Calculated properties

When $\mathrm{Ti_{Nb}}$ in trigonal NbS (P-3m1, #164) (1 in every 18 substituted) is calculated with LDA, the electronic density of states near the Fermi level (within about 0.4 eV) is 0.626 states/eV per atom.

When a (11-20)-oriented hexagonal N$_{2}$SSbTi$_{4}$ surface (P-6m2, #187) (6.4 Å slab) is calculated with PBEsol, the work function φ is 3.81 eV.

When $\mathrm{Ti_{Hf}}$ (q = 0) in monoclinic HfMo$_{2}$N$_{2}$Ti (Pm, #6) (24-atom cell, μ$_{i}$ = μ$_{i}$(pure element)) is calculated with PBEsol, the E$_{form}$ is -0.28 eV.

When $\mathrm{Y_{i}}$ (q = 0) in tetragonal Ca$_{2}$PtSrY (P4/mmm, #123) (30-atom cell, μ$_{i}$ = μ$_{i}$(pure element)) is calculated with HSE06 (remark: doubtful: it includes the strain energy of another functional's geometry), the E$_{form}$ is 0.42 eV.

When a (100)-oriented monoclinic C$_{3}$Mg$_{2}$ surface (C2/m, #12) (18.6 Å slab) is calculated with r2SCAN+D3(BJ), the valence band maximum below the vacuum level is 4.09 eV.

When $\mathrm{Al_{Pt}}$ (q = 0) (5-fold site) in tetragonal Al$_{2}$BaPt$_{2}$ (P4/nmm, #129) (30-atom cell, μ$_{i}$ = μ$_{i}$(pure element)) is calculated with PBEsol, the E$_{form}$ is 1.95 eV.

We ran mBEEF on a neutral vanadium antisite on the Zr site in cubic V$_{4}$WZr (F-43m, #216) (24-atom simulation cell) and found that its electronic density of states near the Fermi level (within about 0.4 eV) is 1.188 states/eV per atom.

We ran HSE06 on monoclinic AuInNiSn (C2/m, #12) (remark: doubtful: it includes the strain energy of another functional's geometry) and found that its ΔE$_{f}$ is -0.23 eV/atom.

When $\mathrm{Nb_{Pd}}$ in cubic PdSe$_{2}$ (Pa-3, #205) (1 in every 8 substituted) is calculated with r2SCAN (remark: doubtful), the energy of substitution is -0.75 eV.

When a (001)-oriented orthorhombic Rh$_{2}$Ta surface (Cmcm, #63) (7.8 Å slab) is calculated with LDA, the work function φ is 4.66 eV.

When $\mathrm{Sb_{Te}}$ (5-fold site) in monoclinic Cr$_{2}$FeTe$_{4}$ (C2/m, #12) (1 in every 16 substituted) is calculated with PBEsol, the unit-cell parameter a is 12.83 Å, the unit cell dimension b is 3.924 Å, the cell parameter along the c axis is 6.690 Å, the average distance from the impurity site to the 5 nearest atoms is 2.691 Å and the volumetric strain based on volume per atom is -0.521 %.

When a (10-10)-oriented hexagonal AsMnNb surface (P-62m, #189) (16.7 Å slab) is calculated with HSE06 (remark: not the ground state), the calculated electronic band gap is 0.00 eV.

When a (100)-oriented tetragonal MnSiSm surface (P4/nmm, #129) (3.9 Å slab) is calculated with PBEsol, the total magnetic moment per atom is 3.00 μ_B/atom.

When a (11-20)-oriented rhombohedral Al$_{2}$BaZn surface (R-3m, #166) (4.3 Å slab) is calculated with AM05, the electronic density of states near the Fermi level (within about 0.2 eV) is 0.763 states/eV per atom.

When $\mathrm{Ge_{S}}$ (site 3 of 3) in monoclinic HfS$_{3}$ (P2$_{1}$/m, #11) (1 in every 24 substituted) is calculated with r2SCAN+D3(BJ)-ATM, the net magnetic moment of the simulation cell (spin only) is 2 μ_B and the largest atomic spin magnetic moment is 0.577 μ_B.

When monoclinic AlC$_{3}$MoNbTa (Pm, #6) is calculated with PBEsol, the volume per atom is 11.5 A^3/atom.